Crystal, Space group, System, Functional, Remark, Result
CdZnSnSb₂Se, P3m1, start: HSE06, G₀W₀@HSE06 with spin-orbit coupling, -, energy margin of the class assignment at the G0W0 level 0.22 eV; signed inversion gap at the G0W0 level (negative when bands are inverted) -0.22 eV; lasting inversion energy from one-shot GW -0.22 eV
Sm2MgSnO6, P21/c, -, an optimally tuned hybrid, 4f levels left out, computed energy band gap 6.74 eV
Ta₂Ru₃, I4/mmm, -, DFT (r2SCAN), -, shear modulus 92 GPa; tensile modulus 245 GPa
(112) ScZr₂NbFe₈ surface, P4̄m2, -, r2SCAN+rVV10, -, surface energy per unit area 2.75 J/m2
(202̄1) Ni₆Si₂B surface, P6̄2m, no spin, DFT (r2SCAN), -, surface energy per unit area 2.21 J/m2
WMo₂N₃, P6₃/mcm, -, DFT (r2SCAN), -, formation enthalpy -0.47 eV per atom
ZnGaN₂, R3̄m, -, DFT (r2SCAN), -, cell volume per atom 12.0 Å³/atom
TaSiN3, C2/c, -, DFT (r2SCAN), -, net magnetization 0.00 Bohr magnetons per atom
Mo₅P₃, P2₁/m, no spin, r2SCAN+rVV10, -, computed energy band gap 0.00 eV
Ba₃Mn₄Zn₄As₄Te₅, P4̄m2, -, r2SCAN+rVV10, -, formation enthalpy -0.90 eV per atom
Zn₃O, P222₁, -, DFT (r2SCAN), -, net magnetization 0.00 Bohr magnetons per atom
Ba₂CrMn₂P₂O₂, I4/mmm, -, DFT (r2SCAN), -, net magnetization 0.00 Bohr magnetons per atom
ZnHfRuO₆, P4̄2₁m, -, r2SCAN+rVV10, -, formation enthalpy -2.00 eV per atom
Pr2Cd3Sb4, Pnma, -, r2SCAN+rVV10, -, cell volume per atom 30.8 Å³/atom
YZrAsS₅, P2₁/c, -, r2SCAN+rVV10, -, formation enthalpy -1.42 eV per atom
(116) MnPdPt surface, I4/mmm, -, DFT (r2SCAN), -, surface energy per unit area 1.61 J/m2
MgZn2Te3, P31, -, r2SCAN+rVV10, -, mass per unit volume 4.98 g cm⁻³; decomposition energy ΔE_d (compound minus competing phases) 15 meV per atom; cohesive energy (E_coh) 2.78 eV per atom
CuAl₃O₆, R3, -, DFT (r2SCAN), -, formation enthalpy -2.60 eV per atom
ordered TiP₂Te₀.₅Se₅.₅, P1, -, r2SCANh, -, computed minimum direct band gap 1.88 eV; computed E_g^SOC 1.80 eV; mass per unit volume 3.70 g cm⁻³; decomposition energy ΔE_d (compound minus competing phases) 17 meV per atom
Mg₆HgO₈, Fm3̄m, -, DFT (r2SCAN), -, cell volume per atom 10.4 Å³/atom
ZnInTe, Amm2, -, r2SCAN+rVV10, -, formation enthalpy -0.34 eV per atom
V2S3, C2/c, -, DFT (r2SCAN), -, net magnetization 0.80 Bohr magnetons per atom
MnCo3Ga8, P4/mmm, -, DFT (r2SCAN), -, B_0 107 GPa
Cu₃AsO₄, I4̄2m, no spin, r2SCAN+rVV10, -, mass per unit volume 5.79 g cm⁻³; cohesive energy (E_coh) 4.11 eV per atom; total density of states (TDOS) at E_F 0.255 per eV per atom
ordered Ga₀.₅Al₁.₅O₃, P1̄, -, DFT (r2SCAN), -, cell volume per atom 8.8 Å³/atom
Sr₂YCoO₅, P2₁, -, r2SCAN+U, -, net magnetization 0.00 Bohr magnetons per atom
ScGaTe₂Se, P2₁/c, -, r2SCAN+rVV10, -, computed minimum direct band gap 1.11 eV
Y₂SbS₃, P3̄m1, -, a fit to the RPA's screening (on r2SCAN's bands), -, screening wavenumber 1.21 Å⁻¹
Co₂In₂Si₃, P4/nmm, -, DFT (r2SCAN), the magnetic order is undecided, net magnetization 0.13 Bohr magnetons per atom
Zr₈C₅, R3̄m, -, DFT (r2SCAN), -, cell volume per atom 16.1 Å³/atom
Tb₁₃Cr₃Ge₂Te₁₂, P4mm, -, DFT (r2SCAN), -, B_0 64 GPa
B₄CN₄, Cm, -, r2SCAN+rVV10, -, cell volume per atom 8.8 Å³/atom